DFT results

When O grain-boundary diffusion in the (20-21)[1-210] symmetric tilt GB of HCP Ru is calculated with RPBE (remark: the same calculation in r2SCAN missed its lab check), the Em of interstitial O along [1-210] is 0.89 eV and the Em of interstitial O along [10-1-4] is 1.94 eV.

When O diffusion along the Σ13 (431)[-111] STGB in bcc W is calculated with RPBE (remark: the same calculation in r2SCAN missed its lab check), the Em of interstitial O along [-111] is 0.76 eV and the Em of interstitial O along [2-57] is 1.56 eV.